We ran N12 on Cl substituting for Se in Y4AsSe3 (space group Pm-3m) (1 in 12) and found that its density of electronic states g(E) within roughly 0.4 eV on either side of the Fermi level is 0.481 states/eV per atom.

We ran optB88-vdW on a neutral tin-on-nickel antisite defect (SnNi) in NiSn₂ (space group Fm3̄m) (24-atom cell) (remark: doubtful) and found that its density of electronic states g(E) within roughly 0.4 eV on either side of the Fermi level is 0.529 states/eV per atom.

When substitutional bismuth on the tin site (BiSn) (next to 1 Ge and 3 Sn) in Sn₅Ge₄Si₃ (space group Cm) (1 in 15) is calculated with HSEsol, the density of electronic states g(E) within roughly 0.4 eV on either side of the Fermi level is 0.177 states/eV per atom.

When substitutional carbon on the nitrogen site (CN) (next to 3 Ta and 3 Ti) in Ti₃TaAl₂N₂ (space group P3m1) (1 in 8) is calculated with r2SCAN+D3(BJ), the density of electronic states g(E) within roughly 0.4 eV on either side of the Fermi level is 0.384 states/eV per atom.

We ran HSE06+D3(BJ) on substitutional chlorine on the selenium site (ClSe) (site 1 of 5) in Hf₂Pt₃Se₅Te₅ (space group Cm) (1 in 10) and found that its density of electronic states g(E) within roughly 0.4 eV on either side of the Fermi level is 0.130 states/eV per atom.

When substitutional carbon on the nitrogen site (CN) (site 4 of 7) in Hf₄Zr₂TiN₇ (space group R3m) (4.76% C) is calculated with DFT (PBEsol), the density of electronic states g(E) within roughly 0.4 eV on either side of the Fermi level is 0.312 states/eV per atom.

We ran r2SCAN meta-GGA on Ir₂Zn₂Ga (space group P4/mbm) and found that its density of electronic states g(E) within roughly 0.4 eV on either side of the Fermi level is 0.263 states/eV per atom.

When CaAuBi (space group Cmc2₁) is calculated with SG4 (remark: doubtful: the average over energy may be far from the value at the Fermi level itself, and can even change the other way), the density of electronic states g(E) within roughly 0.4 eV on either side of the Fermi level is 0.236 states/eV per atom.

When a neutral silicon vacancy defect (VSi) (next to 4 Hf, 1 Si and 4 Ta) in Hf₂Ta₃Si₄ (space group P2₁/c) (36-atom cell) is calculated with GAM, the density of electronic states g(E) within roughly 0.4 eV on either side of the Fermi level is 0.315 states/eV per atom.

When delta-FeAl₃Si₂ (space group Pbcn) is calculated with optB86b-vdW, the density of electronic states g(E) within roughly 0.4 eV on either side of the Fermi level is 0.259 states/eV per atom.

We ran r2SCAN meta-GGA on a neutral copper-on-rhodium antisite defect (CuRh) in RhCu₂In (space group I4̄m2) (32-atom cell) and found that its density of electronic states g(E) within roughly 0.4 eV on either side of the Fermi level is 0.358 states/eV per atom.

We ran DFT (PBEsol) on a neutral palladium-on-tellurium antisite defect (PdTe) in Pd₃Te₂ (space group R32) (35-atom cell) and found that its density of electronic states g(E) within roughly 0.4 eV on either side of the Fermi level is 0.488 states/eV per atom.

We ran HSE06 hybrid DFT on substitutional copper on the gallium site (CuGa) in Y₂GaSi₂ (space group P4/mbm) (1 in 6) and found that its density of electronic states g(E) within roughly 0.4 eV on either side of the Fermi level is 0.282 states/eV per atom.

We ran r2SCAN meta-GGA on TaNiSi (space group Pnma) and found that its density of electronic states g(E) within roughly 0.4 eV on either side of the Fermi level is 0.538 states/eV per atom, its modulus of rigidity (Hill average) is 107.6 GPa, its modulus of elasticity (Hill average) is 280.5 GPa, its VRH Poisson's ratio is 0.303, its longitudinal wave speed cL in a polycrystal is 5.837 km/s and its transverse acoustic velocity vT in polycrystalline form is 3.101 km/s.

We ran HSE06 hybrid DFT on a neutral germanium vacancy defect (VGe) in Y₃GeC (space group Cmcm) (30-atom cell) and found that its density of electronic states g(E) within roughly 0.4 eV on either side of the Fermi level is 0.587 states/eV per atom.

We ran r2SCAN meta-GGA on a neutral gallium-on-manganese antisite defect (GaMn) (11-fold site) in Mn₃Ga₄ (space group R3̄m) (28-atom cell) and found that its density of electronic states g(E) within roughly 0.4 eV on either side of the Fermi level is 0.486 states/eV per atom, its spin polarization near EF is -27.36 %, its net spin magnetic moment per cell is 31.6 μB and its largest on-site spin moment is 3.296 μB.

When a neutral Ge vacancy (6-fold site) in Nb10Ge7 (space group P-31m) (34-atom cell) is calculated with HSE12, the density of electronic states g(E) within roughly 0.4 eV on either side of the Fermi level is 0.430 states/eV per atom.

When Ge substituting for Ag in AgInSe2 (space group R-3m) (1 in 7) is calculated with DFT (PBEsol), the density of electronic states g(E) within roughly 0.4 eV on either side of the Fermi level is 0.211 states/eV per atom.

When SrCo₃Rh₂P₂ (space group Cm) is calculated with optB86b-vdW, the density of electronic states g(E) within roughly 0.4 eV on either side of the Fermi level is 1.003 states/eV per atom.

When Nb substituting for Sn (next to 2 S and 4 Te) in TiSn3S4Te4 (space group C2) (1 in 6) is calculated with DFT (PBEsol), the density of electronic states g(E) within roughly 0.4 eV on either side of the Fermi level is 0.383 states/eV per atom.

When a neutral selenium-on-silver antisite defect (SeAg) in a sheet of AgSeO₃ (20-atom cell) is calculated with HSE06 hybrid DFT, the density of electronic states g(E) within roughly 0.4 eV on either side of the Fermi level is 0.131 states/eV per atom.

When a neutral tin vacancy defect (VSn) in SnSi₅CGe₅ (space group Pmm2) (48-atom cell) is calculated with DFT (PBEsol), the density of electronic states g(E) within roughly 0.4 eV on either side of the Fermi level is 0.146 states/eV per atom.

We ran DFT-LDA on a neutral indium vacancy defect (VIn) (site 2 of 4) in ZnIn₅Te₈ (space group C2) (28-atom cell) and found that its density of electronic states g(E) within roughly 0.4 eV on either side of the Fermi level is 0.288 states/eV per atom.

When W6IrAl (space group Pm-3) is calculated with SCAN, the density of electronic states g(E) within roughly 0.4 eV on either side of the Fermi level is 0.721 states/eV per atom.

We ran r2SCAN meta-GGA on CaAu₅Ga (space group I4̄m2) and found that its density of electronic states g(E) within roughly 0.4 eV on either side of the Fermi level is 0.327 states/eV per atom.

We ran rMS-RPBEl on Au substituting for Pd in ScPd (space group Pm-3m) (1 in 16) and found that its density of electronic states g(E) within roughly 0.4 eV on either side of the Fermi level is 0.635 states/eV per atom.

When Sr substituting for La (7-fold site) in La4Ni3Pb4 (space group R3) (1 in 12) is calculated with DFT (PBEsol), the density of electronic states g(E) within roughly 0.4 eV on either side of the Fermi level is 0.758 states/eV per atom.

When Fe₅Ge₃ (space group Im3̄m) is calculated with rVV10, the density of electronic states g(E) within roughly 0.4 eV on either side of the Fermi level is 0.812 states/eV per atom, the spin polarization near EF is 30.11 %, the modulus of rigidity (Hill average) is 73.70 GPa, the modulus of elasticity (Hill average) is 196.4 GPa, the elastic constant C11 is 257.1 GPa and the elastic constant C12 is 164.3 GPa.

We ran DFT (PBEsol) on a neutral titanium-on-indium antisite defect (TiIn) in L21 TiCu₂In (32-atom cell) and found that its density of electronic states g(E) within roughly 0.4 eV on either side of the Fermi level is 0.601 states/eV per atom.

When a neutral scandium vacancy defect (VSc) in ScGe₃ (space group Cmcm) (32-atom cell) is calculated with HISS, the density of electronic states g(E) within roughly 0.4 eV on either side of the Fermi level is 0.307 states/eV per atom.

We ran WC on Ca₂LaIn₉ (space group P4/mmm) and found that its density of electronic states g(E) within roughly 0.4 eV on either side of the Fermi level is 0.506 states/eV per atom.

We ran HISS on ZrTi₅C₆ (space group P4/mmm) and found that its density of electronic states g(E) within roughly 0.4 eV on either side of the Fermi level is 0.090 states/eV per atom.